DFT results

* Ga-Zn-O in the amorphous phase (Ga:Zn at. ratio 2:1), O atom (of a hydroxyl; neighbours Ga at 1.86 Å (which has 5 O), Ga at 1.93 Å (5 O); H at 0.994 Å; 0.99 Å from the defect) at interstitial H (charge -1; as a hydroxyl; nearest metals Ga at 2.4 Å, Ga at 2.4 Å, Ga at 2.7 Å, Zn at 2.8 Å and Ga at 3.1 Å): LAK on r²SCAN geometries (remark: such values missed their lab check; a learned potential made the glass; metals trap two of the electrons; includes a lasting rearrangement of the glass) quadrupole coupling C_Q of ¹⁷O 5.88 MHz, field-gradient asymmetry η 0.83
* In-Ga-O in the amorphous phase (In:Ga at. ratio 2:1), O atom (bonded to 3 In and 1 Ga; 3.87 Å from the defect) at an O vacancy (charge 0; the missing O was bonded to 3 In; nearest metals In at 1.6 Å, In at 1.9 Å, In at 2.3 Å, In at 3.3 Å and In at 3.5 Å): DFT-r2SCAN (remark: such values missed their lab check; a learned potential made the glass) quadrupole coupling C_Q of ¹⁷O -2.69 MHz, field-gradient asymmetry η 0.57
* amorphous phase of In-Ga-Zn-O with 3:2:1 cation stoichiometry, O atom (bonded to 4 In at 2.08 to 2.18 Å), quenched structure 8, no defects: LAK on r²SCAN geometries (remark: such values missed their lab check; a learned potential made the glass) quadrupole coupling C_Q of ¹⁷O -1.84 MHz
* amorphous In-Ga-Zn oxide (In:Ga:Zn = 1:1:2), O atom (bonded to 1 In, 1 Ga and 1 Zn; 2.78 Å from the defect) at an O vacancy with one H 3.4 Å away (charge -1; as H on metal; the missing O was bonded to 1 Ga and 3 Zn; the metals nearest to the vacant site are Zn at 1.5 Å, Ga at 1.6 Å, Zn at 2.8 Å, Zn at 3.3 Å and Zn at 3.4 Å): LAK on r²SCAN geometries (remark: such values missed their lab check; a learned potential made the glass; metals trap two of the electrons, and in HSE06 such forms are almost never as stable as charge +1) quadrupole coupling C_Q of ¹⁷O 4.13 MHz
* Ga2O3 in the amorphous state, O atom (bonded to 3 Ga at 1.84 to 1.92 Å), quenched structure 5, no defects: LAK on r²SCAN geometries (remark: such values missed their lab check; a learned potential made the glass) quadrupole coupling C_Q of ¹⁷O 6.12 MHz
* amorphous phase of In-Ga-Zn-O with 3:1:1 cation stoichiometry, O atom (bonded to 1 In and 2 Zn; 3.94 Å from the defect) at interstitial H (charge -1; as H on metal; nearest metals Zn at 1.6 Å, In at 2.3 Å, In at 2.6 Å, Zn at 3.7 Å and Ga at 3.7 Å): DFT-r2SCAN (remark: such values missed their lab check; a learned potential made the glass; usually not the lowest form at this charge; includes a lasting rearrangement of the glass) quadrupole coupling C_Q of ¹⁷O 4.36 MHz, field-gradient asymmetry η 0.45
* amorphous In-Ga-Zn oxide (In:Ga:Zn = 4:1:1), O atom (bonded to 3 In; 3.33 Å from the defect) at interstitial H (charge -1; as H on metal; nearest metals Zn at 1.6 Å, In at 1.9 Å, Ga at 2.8 Å, In at 2.9 Å and Ga at 3.0 Å): DFT-r2SCAN (remark: such values missed their lab check; a learned potential made the glass; usually not the lowest form at this charge; includes a lasting rearrangement of the glass) quadrupole coupling C_Q of ¹⁷O 3.51 MHz, field-gradient asymmetry η 0.53
* amorphous phase of In-Ga-Zn-O with 1:4:1 cation stoichiometry, O atom (bonded to 2 Ga and 1 Zn; 3.02 Å from the defect) at an O vacancy (charge 0; the missing O was bonded to 1 In and 2 Ga; nearest metals Ga at 1.8 Å, In at 1.8 Å, Ga at 2.6 Å, Ga at 3.3 Å and Ga at 3.3 Å): LAK on r²SCAN geometries (remark: such values missed their lab check; a learned potential made the glass) quadrupole coupling C_Q of ¹⁷O 4.23 MHz
* amorphous In-Ga-Zn oxide (In:Ga:Zn = 2:3:1), O atom (bonded to 2 In and 1 Ga at 1.84 to 2.12 Å), defect-free, quenched sample 8: r²SCAN with semicore states (remark: such values missed their lab check; a learned potential made the glass) quadrupole coupling C_Q of ¹⁷O 5.07 MHz
* In-Ga-O in the amorphous phase (In:Ga at. ratio 1:1), O atom (bonded to 3 Ga; 3.28 Å from the defect) at interstitial H (charge -1; as a hydroxyl; nearest metals Ga at 2.3 Å, Ga at 2.5 Å, In at 2.6 Å, Ga at 2.6 Å and In at 2.9 Å): HSE06 on r²SCAN geometries (remark: such values missed their lab check; a learned potential made the glass; metals trap two of the electrons, and in HSE06 such forms are almost never as stable as charge +1; includes a lasting rearrangement of the glass) quadrupole coupling C_Q of ¹⁷O 5.46 MHz
* Ga-Zn-O in the amorphous phase (Ga:Zn at. ratio 1:2), O atom (bonded to 1 Ga and 2 Zn; to 1 Ga and 3 Zn without the defect; 2.14 Å from the defect) at an O vacancy (charge +2; the missing O was bonded to 2 Ga and 2 Zn; nearest metals Zn at 2.1 Å, Ga at 2.2 Å, Ga at 2.5 Å, Zn at 2.6 Å and Zn at 3.1 Å): DFT-r2SCAN (remark: such values missed their lab check; a learned potential made the glass; includes a lasting rearrangement of the glass) quadrupole coupling C_Q of ¹⁷O 4.07 MHz, field-gradient asymmetry η 0.45
* In-Ga-O in the amorphous phase (In:Ga at. ratio 3:1), O atom (bonded to 1 In and 2 Ga; to 2 In and 2 Ga without the defect; 2.62 Å from the defect) at interstitial H (charge +1; as a hydroxyl; nearest metals Ga at 2.5 Å, In at 2.5 Å, Ga at 2.7 Å, In at 2.7 Å and Ga at 3.0 Å): LAK on r²SCAN geometries (remark: such values missed their lab check; a learned potential made the glass; includes a lasting rearrangement of the glass) quadrupole coupling C_Q of ¹⁷O 3.87 MHz